Computed values

At the GGA-PBEsol level, CoAg2Al [P3m1, no. 156] shows a density of states within about 0.2 eV of the Fermi level of 0.649 states/eV per atom, a mean Fermi velocity of 3.886 10⁵ m/s and a spin polarisation near the Fermi level of -38.38 %. According to optB88-vdW, WHfSSe3 [P3m1, no. 156] has a density of states within about 0.2 eV of the Fermi level of 0.231 states/eV per atom. According to r2SCAN+rVV10, ordered TaW0.5Mo1.5 [Amm2, no. 38] (+6.75% shear strain between [001] and [100]) has a density of states within about 0.2 eV of the Fermi level of 0.491 states/eV per atom. At the r²SCAN level, Pt2MnGa [Fm-3m, no. 225] (on the lattice of Co2MnGa) shows a density of states within about 0.2 eV of the Fermi level of 0.414 states/eV per atom, a mean Fermi velocity of 6.646 10⁵ m/s, a spin polarisation near the Fermi level of -25.49 % and a largest spin moment on one atom of 3.497 μB. According to GGA-PBEsol, MnFeNi [I4mm] (+2.25% uniaxial strain along [001]) (remark: not the ground state) has a density of states within about 0.2 eV of the Fermi level of 1.420 states/eV per atom, a mean Fermi velocity of 2.213 10⁵ m/s, a spin polarisation near the Fermi level of 46.62 % and a largest spin moment on one atom of 2.291 μB. At the WC level, Si2CGe [P-4m2] (-1% biaxial strain in the (001) plane) shows a density of states within about 0.2 eV of the Fermi level of 0.224 states/eV per atom. According to GGA-PBEsol, Mn3Fe3GaGe [P4mm, no. 99] has a density of states within about 0.2 eV of the Fermi level of 0.716 states/eV per atom, a spin polarisation near the Fermi level of 23.71 % and a largest spin moment on one atom of 2.157 μB. At the rSCAN level, hcp La (started as hcp) shows a density of states within about 0.2 eV of the Fermi level of 1.789 states/eV per atom and a mean Fermi velocity of 3.831 10⁵ m/s. According to rev-vdW-DF2, Hg2CuSn [Fm-3m] has a density of states within about 0.2 eV of the Fermi level of 0.480 states/eV per atom and a mean Fermi velocity of 11.45 10⁵ m/s. At the GGA-PBEsol level, ZrNbCrN3 [Imm2, no. 44] (-2.25% biaxial strain in the (001) plane) shows a density of states within about 0.2 eV of the Fermi level of 0.454 states/eV per atom, a spin polarisation near the Fermi level of 6.10 %, a largest spin moment on one atom of 2.197 μB, an energy relative to the unstrained cell of 18.11 meV/atom and a mean in-plane stress, positive in tension of -12.46 GPa. According to GGA-PBEsol, ordered InP0.5Sb0.5 [P4/mmm, no. 123] has a density of states within about 0.2 eV of the Fermi level of 0.574 states/eV per atom and a mean Fermi velocity of 7.509 10⁵ m/s. At the PW91 level, YLiSi [P-62m, no. 189] (remark: doubtful) shows a density of states within about 0.2 eV of the Fermi level of 0.100 states/eV per atom.